First-principles data

When the gas-phase reaction SbEt → Sb + Et is calculated with ωB97M(2)//PBE0-D3(BJ), the bond dissociation enthalpy at 298 K is 193.7 kJ/mol. When a C atom (in C4H8O; bonded to 2 H and 2 C; one of 2 alike) of reacted butanal (inserted into a surface Si-Si bond) on (2×1)-reconstructed Si(100) surface with one Si–OH and one Si–H per dimer, all Si–OH on the same side of the row (θ = 0.85 nm⁻²) is calculated with r2SCAN+rVV10 (remark: other products may be lower), the bond length C-H is 1.09 Å, the shortest bond length C-C is 1.52 Å, the longest bond length C-C is 1.53 Å and the height above the adsorbate-free surface's top heavy atom is 2.4 Å. We ran RPBE on rescaled r2SCAN geometries on a free-standing 1.09 nm thick (110) film of Ir (Fm-3m) (8 atomic layers, with 9.5 N atoms/nm² adsorbed in an ordered layer on the top face) and found that its density of states at the Fermi level (per atom of the conductor) is 1.24 states/(eV atom). When RhAl (CsCl prototype), Σ5 (310)[001] symmetric tilt grain boundary, interstitial B (area per solute atom of 0.84 nm²) is calculated with DFT (PBEsol) (remark: not checked against measurements), the segregation energy from an interstitial site in bulk RhAl (negative if bound) (most stable site) is -4.69 eV. We ran a collision-limit estimate on r2SCAN-D4//PBE0-D3(BJ) on the gas-phase reaction GaBr2 → GaBr + Br (remark: not checked against measurements) and found that its log10 of an upper bound on the high-pressure rate constant in s⁻¹ (200 °C) is -3.8, its log10 of an upper bound on the high-pressure rate constant in s⁻¹ (300 °C) is -0.5 and its log10 of an upper bound on the high-pressure rate constant in s⁻¹ (400 °C) is 1.8. When antimony-site chlorine (Cl$_{\mathrm{Sb}}$) in B3 aluminum antimonide is calculated with r2SCAN+rVV10 with HSE06 band edges (remark: a charge may not be stable), the lowest stable charge is -2 e. We ran r2SCAN+rVV10 on a freestanding (010)-oriented ZrO$_2$ thin film 6 cation layers thick, cut from the ferroelectric orthorhombic Pca2_1 phase (polar axis along c, under +3% biaxial strain, clean surfaces) (remark: not checked against measurements; it may have no barrier to the lower form; only metastable) and found that its surface energy (mean of both faces, relative to the equally strained crystal) is 1.9 J/m2, its energy relative to the bulk monoclinic (P21/c) phase without strain is 673.1 meV per cation, its energy above the lowest structure found for this film is 50 meV per cation and its magnitude of the difference between its faces' vacuum levels is 0.00 eV. When the reaction Si3H8* → SiH3SiH2SiH2* + H* on Si-terminated Mo3Si(110) is calculated with r2SCAN+rVV10//rev-vdW-DF2 (remark: not checked against measurements; an adsorbate has partly split), the reaction energy (each species adsorbed separately) is -0.14 eV. We ran optB88-vdW//rev-vdW-DF2 on the reaction Ru(tmm)(CO)3* → Ru(CO)3* + tmm* on Ru(0001) precovered with 7.5 H per nm² (1.59 nm² cell, tmm: trimethylenemethane) (remark: the same calculation in rev-vdW-DF2 missed its lab check on clean surfaces' barriers; DFT didn't follow the whole path; the clean surface's value is doubtful) and found that its energy of the transition state less that on the clean surface, both relative to the gas is 0.24 eV. When an O atom (bonded to 3 In and 1 Ga; 3.90 Å from the defect) at an O vacancy (charge +2; the missing O was bonded to 3 In and 1 Ga; nearest metals Ga at 2.1 Å, In at 2.3 Å, In at 2.6 Å, In at 2.6 Å and Ga at 3.3 Å) in amorphous InGaZnO$_4$ with a low mass density of 5.53 g cm⁻³ is calculated with HSE06 on r2SCAN geometries (remark: such values missed their lab check; a learned potential made the glass; includes a lasting rearrangement of the glass; the sign means little, as η is near 1), the quadrupole coupling C_Q of ¹⁷O is -2.07 MHz. We ran CCSD(T)//ωB97X-D3(BJ) on the gas-phase dissociation AcOMe → CH3C(O)OCH2 + H (parent molecule: methyl acetate) (remark: not checked against measurements; a structure keeps a stray imaginary mode) and found that its bond dissociation energy at 0 K is 4.21 eV. We ran HISS on interstitial hydrogen close to the interface of m-ZrO$_2$(001) with amorphous SiO$_2$ (host a-SiO$_2$, depth from interface 1: 0.9 Å, bonded neighbors: 1 O at q = +1, 1 Si at q = -1) (remark: one site in one model; includes a wider rearrangement of the stack; its depth differs with its charge; the same calculation in HSE06 missed its lab check) and found that its transition level above valence band of monoclinic ZrO2 (+1/-1) is 5.01 eV. We ran r2SCAN+rVV10 on a bilayer of α-In2Se3-type In2S3 (fourfold side down) in AbBcA BcCaB stacking (sites lettered from the bottom, anions in capitals) (remark: rough, as the gap is nearly or fully closed; a layer's own planes slip at some shifts, so it may keep its form only by symmetry) and found that its interlayer spacing between the facing atomic planes is 2.986 Å, its interlayer shear mode of rigid layers is 15.0 cm-1 and its interlayer breathing mode of rigid layers is 24.6 cm-1. When the gas-phase reaction NbI5 + NH3 → NbI4(NH2) + HI is calculated with r2SCAN-D4//ωB97M-V (remark: not checked against measurements; the saddle lies below the separated products; the barrier from the reactants' complex may be much higher), the activation enthalpy at 298 K (one step, from separated reactants) is 26.7 kJ/mol. We ran RPBE//rev-vdW-DF2 on the reaction TiHBr3* → TiBr3* + H* on Al-terminated Al3Ti(110) (remark: this method puts whole depositions too far uphill; the program warned about an electronic state) and found that its reaction energy (each species adsorbed separately) is 0.35 eV. We ran r2SCAN+rVV10 on ZrO$_2$ in the monoclinic P21/c structure, Sc content 6.25% of cation sites, oxygen-vacancy content 1.56% compensating and 3.12% uncompensated, per oxygen site (no applied stress, one SQS realization with cell contents Zr$_{30}$Sc$_2$O$_{61}$) (remark: not checked against measurements) and found that its mean static permittivity (at fixed strain) is 19.7, its mean optical permittivity is 5.44, its lowest principal static permittivity (at fixed strain) is 16.7, its middle principal static permittivity (at fixed strain) is 20.6 and its highest principal static permittivity (at fixed strain) is 21.9.